A neutral hydrogen interstitial defect in titanium tin sulfide (TiSnS4) (P-3m1) (-1.2% biaxial (0001) strain, 24-atom supercell, elemental reference states) was studied in PBE+D3(BJ), where its defect formation enthalpy ΔHf equals 0.09 eV.
A neutral F vacancy (site 1 of 3) in CsBrF4 (Immm) (24-atom cell, from the pure elements) was studied in DFT-PBEsol, where its defect formation enthalpy ΔHf equals 2.55 eV.
Within DFT (LDA), a neutral Al vacancy (site 1 of 2) in ZnAl2Se4 (I-4) (35-atom cell, from the pure elements) (remark: doubtful: it includes the strain energy of another functional's geometry) is found to have a defect formation enthalpy ΔHf of 4.15 eV.
A neutral N interstitial in Nb4C3 (R-3m) (28-atom cell, Nb-rich) was studied in DFT-PBEsol, where its defect formation enthalpy ΔHf equals -2.75 eV.
Within DFT-PBE, a neutral vacant arsenic site (site 2 of 2) in Al2PAs (P3m1) (32-atom cell, chemical potentials of the pure elements) (remark: doubtful) is found to have a defect formation enthalpy ΔHf of 3.80 eV.
A neutral oxygen interstitial defect in BAl3P2As2 (P3m1) (32-atom cell, chemical potentials of the pure elements) was studied in AM05 (remark: doubtful: it includes the strain energy of another functional's geometry), where its defect formation enthalpy ΔHf equals -2.40 eV.
A neutral selenium-on-germanium antisite defect in a sheet of GeSb2Se4 (28-atom cell, chemical potentials of the pure elements) was studied in PET-OMat-S (machine-learned potential) (remark: doubtful: it includes the strain energy of another functional's geometry), where its defect formation enthalpy ΔHf equals 1.05 eV.
A neutral vacant sulfur site (next to 4 Zn) in magnesium mercury zinc sulfide (MgHgZn3S5) (Cm) (30-atom cell, chemical potentials of the pure elements) was studied in DFT-PBEsol, where its defect formation enthalpy ΔHf equals 3.70 eV.